Task: estimate the AM05 result for MgCd3SeTe3 (space group Cm).
Answer: harmonic mean of the directional hole effective masses 0.271 m₀

Task: estimate the LDA result for rutile O₂Sn (space group P4₂/mnm, tetragonal).
Answer: harmonic mean of the directional hole effective masses 1.341 m₀

Q: What does mTASK give for BaIn₂O₄ (space group Fd3̄m, cubic) (remark: doubtful)?
A: The harmonic mean of the directional hole effective masses is 2.965 m₀.

Q: What does r²SCAN give for F₆Rb₂Zr (space group Fm3̄m, cubic) (remark: doubtful)?
A: The harmonic mean of the directional hole effective masses is 7.097 m₀.

Task: estimate the LDA result for ordered Mo₀.₇₅W₀.₂₅S₃ (space group P4, tetragonal).
Answer: harmonic mean of the directional hole effective masses 0.897 m₀

Q: What does rSCAN give for AlNaS₂ (space group C2, monoclinic)?
A: The harmonic mean of the directional hole effective masses is 1.939 m₀.

Q: What does HSE06 give for Gd₃RbS₆Tl₂ (space group C2/m, monoclinic)?
A: The harmonic mean of the directional hole effective masses is 0.475 m₀, the Voigt–Reuss–Hill shear modulus is 26.75 GPa, the Hill-averaged Young's modulus is 67.02 GPa, the maximum phonon frequency at Γ (simulation cell) is 264.5 1/cm, the highest spin magnetic moment among all atomic sites is 7.018 Bohr magnetons and the formation energy referenced to the R3̄m phases of GdTlS₂ and GdRbS₂ is -2.157 meV/atom.

Task: estimate the GGA-PBEsol result for BaCCaF₂O₃ (space group P6₃/mmc, hexagonal).
Answer: harmonic mean of the directional hole effective masses 1.247 m₀, Voigt–Reuss–Hill shear modulus 34.87 GPa, Hill-averaged Young's modulus 88.20 GPa, Hill-averaged Poisson ratio 0.265 and polycrystalline longitudinal elastic wave velocity v_l 5.013 km s⁻¹